Ba2CuTeO6 (space group I4/mmm) / r²SCAN+U / mean Bader charge (Ba) 1.60 e / mean Bader charge (Cu) 1.30 e / mean Bader charge (Te) 3.37 e / mean Bader charge (O) -1.31 e
La2PtCu2 (space group C2/m) / r²SCAN / interband ε2 (0.5 eV) 89 / interband ε2 (0.75 eV) 54 / interband ε2 (1 eV) 35 / interband ε2 (1.25 eV) 29 / interband ε2 (1.5 eV) 23 / interband ε2 (2 eV) 11
NdZnB5O10 (space group P21/c) / r²SCAN / distance to the next valence band 0.00 eV
RbV5S8 (space group Cm) / r²SCAN / nearest neighbours (V–S) 2.29 Å / nearest neighbours (Rb–S) 3.32 Å